| Compound | Symmetry | System | Functional | Result | experimental value |
|---|---|---|---|---|---|
| CaIrBe | Imma | - | r2SCAN | mass density 8.37 g/cm³; cohesive energy 4.66 eV atom⁻¹; density of states at the Fermi level 0.51 per eV per atom | - |
| chalcopyrite InCuTe₂ | - | - | r2SCAN+rVV10 | mass density 6.04 g/cm³; energy relative to competing phases -35 meV atom⁻¹; cohesive energy 3.28 eV atom⁻¹ | density 6.1 g/cm³ (chalcopyrite), cohesive energy 2.78 eV per atom (heat of atomization) |
| Eu₂BN₂Br | No. 166 | - | r2SCAN | mass density 5.64 g/cm³; energy relative to competing phases -41 meV atom⁻¹; cohesive energy 5.17 eV atom⁻¹ | - |
| ZnAcPO | No. 129 | - | r2SCAN | mass density 7.25 g/cm³; cohesive energy 4.87 eV atom⁻¹ | - |
| MgCaSi | No. 62 | - | r2SCAN+rVV10 | mass density 2.26 g/cm³; energy relative to competing phases -89 meV atom⁻¹; cohesive energy 3.46 eV atom⁻¹ | - |
| Li₃NO₄ | No. 31 | - | r2SCAN | mass density 2.37 g/cm³; energy relative to competing phases 52 meV atom⁻¹; cohesive energy 3.94 eV atom⁻¹ | - |
| VBa₂O₄ | No. 139 | - | r2SCAN+U | mass density 6.09 g/cm³; energy relative to competing phases 15 meV atom⁻¹ | - |
| BaCrIr5P2 | P4/mmm | - | r2SCAN | mass density 13.16 g/cm³; cohesive energy 5.96 eV atom⁻¹; density of states at the Fermi level 0.48 per eV per atom | - |
| delafossite CuLaO₂ | No. 166 | - | r2SCAN+rVV10 | mass density 5.43 g/cm³; energy relative to competing phases 56 meV atom⁻¹; cohesive energy 6.02 eV atom⁻¹ | - |
| ScFe4B8 | Immm | - | r2SCAN | mass density 5.40 g/cm³; energy relative to competing phases 157 meV atom⁻¹; cohesive energy 5.82 eV atom⁻¹; density of states at the Fermi level 0.31 per eV per atom | - |
| GdHBr | No. 166 | - | r2SCAN+rVV10 | mass density 6.34 g/cm³; energy relative to competing phases 31 meV atom⁻¹; cohesive energy 4.04 eV atom⁻¹ | - |
| RuBiSrO₆ | No. 162 | - | r2SCAN | mass density 6.15 g/cm³; energy relative to competing phases 35 meV atom⁻¹; cohesive energy 4.60 eV atom⁻¹ | - |
| clinocervantite (SbO₂) | - | - | r2SCAN+rVV10 | mass density 6.72 g/cm³; energy relative to competing phases -92 meV atom⁻¹; cohesive energy 4.40 eV atom⁻¹ | SbO2 (cervantite, Pna21): density 6.59 g/cm³; SbO2 (phase not stated): cohesive energy 4.1853 eV per atom (0 K) |
| Ca₂SrGe₂O₇ | No. 139 | - | r2SCAN | mass density 5.15 g/cm³; cohesive energy 5.40 eV atom⁻¹ | - |
| Cs₄SbCl | No. 123 | - | r2SCAN+rVV10 | mass density 3.58 g/cm³; energy relative to competing phases 82 meV atom⁻¹; cohesive energy 2.29 eV atom⁻¹ | - |
| AuRb | No. 225 | - | r2SCAN+rVV10 | mass density 5.85 g/cm³; energy relative to competing phases 111 meV atom⁻¹; cohesive energy 2.47 eV atom⁻¹ | AuRb (CsCl type, Pm-3m): density 6.78 g/cm³ |
| SrO2 | I4/mmm | - | r2SCAN | mass density 4.76 g/cm³; energy relative to competing phases 9 meV atom⁻¹; cohesive energy 4.58 eV atom⁻¹ | density 4.78 g/cm³ (tetragonal, 298 K) |
| SrHSeBr | C2/m | - | optB86b-vdW | mass density 3.53 g/cm³; energy relative to competing phases 91 meV atom⁻¹ | - |
| RuLaLiH₆ | No. 216 | - | PBE | mass density 4.55 g/cm³; energy relative to competing phases -128 meV atom⁻¹; cohesive energy 3.42 eV atom⁻¹ | - |
| CoSr₂SbO₆ | No. 12 | spin-restricted | r2SCAN+U | mass density 6.36 g/cm³ | - |
| MoSr₃O₆ | No. 163 | - | r2SCAN | mass density 4.63 g/cm³; energy relative to competing phases 36 meV atom⁻¹; cohesive energy 5.64 eV atom⁻¹ | - |
| OsRe₃ | No. 221 | - | PBE | mass density 20.99 g/cm³; cohesive energy 7.94 eV atom⁻¹; density of states at the Fermi level 0.89 per eV per atom | - |
| OsCoW₂B₂ | No. 26 | - | r2SCAN | mass density 16.04 g/cm³; energy relative to competing phases 145 meV atom⁻¹; cohesive energy 7.07 eV atom⁻¹; density of states at the Fermi level 0.38 per eV per atom | - |
| CsSb(PO4)2 | P-3 | - | r2SCAN | mass density 3.91 g/cm³; energy relative to competing phases -36 meV atom⁻¹; cohesive energy 4.92 eV atom⁻¹ | - |